PET-OMAD-S (machine-learned potential) predicts that MoGaAs (I4mm) (ε_biax = +1.6% in the (110) plane) has an energy relative to the unstrained cell of 8.604 meV/atom and a mean in-plane stress, positive in tension of 5.568 GPa.
SevenNet-0 (machine-learned potential) predicts that SnGeSi2O8 (P2/m) (uniaxially strained by +3% along [010], zero transverse strain) has an energy relative to the unstrained cell of 12.58 meV/atom and a uniaxial stress, positive in tension of 13.40 GPa.
PBE gives AgCuAl2 (P-6m2) (ε_biax = -1.5% in the (0001) plane) (remark: doubtful) an energy relative to the unstrained cell of 4.541 meV/atom.
optB88-vdW gives γ-phosphorus(V) nitride ([001] axis strained uniaxially by -2.4%) an energy relative to the unstrained cell of 3.205 meV/atom and a uniaxial stress, positive in tension of -4.778 GPa.
MACE-MPA-0 (machine-learned potential) predicts that NbWV2O8 (P2/m) (-1.5% uniaxial strain along [100]) (remark: doubtful: it relaxed to a cell whose proportions differ from the given one's by over 8%) has an energy relative to the unstrained cell of 0.882 meV/atom and a uniaxial stress, positive in tension of -1.613 GPa.
PBEsol predicts that Li2VBiO6 (R3) (ε_biax = +1% in the (0001) plane) has an energy relative to the unstrained cell of 1.371 meV/atom and a mean in-plane stress, positive in tension of 2.435 GPa.
PBE+D3 predicts that Sn2SSe3 (P-3m1) (+1% biaxial strain in the (0001) plane, other dimensions held) has an energy relative to the unstrained cell of 2.027 meV/atom and a mean in-plane stress, positive in tension of 1.234 GPa.
PBEsol gives Sr3HfTi2O9 (Cmmm) (ε_biax = +2% in the (001) plane) (remark: doubtful) an energy relative to the unstrained cell of 11.14 meV/atom.
PET-OMat-S (machine-learned potential) predicts that NiAuIn2 (P2/m) (ε_biax = +0.75% in the (100) plane) has an energy relative to the unstrained cell of 0.779 meV/atom and a mean in-plane stress, positive in tension of 0.802 GPa.
PET-OMat-S (machine-learned potential) gives TaWCo6 (P-6m2) (+1.5% biaxial strain in the (11-20) plane, other dimensions held) an energy relative to the unstrained cell of 8.928 meV/atom and a mean in-plane stress, positive in tension of 7.814 GPa.
PET-OMAD-S (machine-learned potential) predicts that Sn3Si (P-4m2) (-3% biaxial strain in the (100) plane) has an energy relative to the unstrained cell of 14.29 meV/atom and a mean in-plane stress, positive in tension of -2.439 GPa.
LDA predicts that rutile-type tungsten(IV) oxide (ε_biax = +2.4% in the (001) plane) has an energy relative to the unstrained cell of 27.53 meV/atom and a mean in-plane stress, positive in tension of 16.72 GPa.